- MoO<sub>2</sub>F<sub>2</sub> (molybdenum difluoride dioxide) (No. 63): r2SCAN and r2SCAN+rVV10 static dielectric constant 6.3
- Ni<sub>2</sub>BiYO<sub>6</sub> (No. 146), at T = 600 K: r2SCAN+U κ<sub>lat</sub> 3.9 W/m·K, lattice thermal conductivity κ<sub>l</sub> in the absence of isotopic disorder 3.9 W/m·K, lattice thermal conductivity at a grain size of 100 nm 2.8 W/m·K, lattice component of thermal diffusivity 1.2 mm²/s, constant-volume heat capacity 3.26 MJ/(m³ K), specific-heat-weighted anharmonic phonon linewidth in percent of frequency 3.9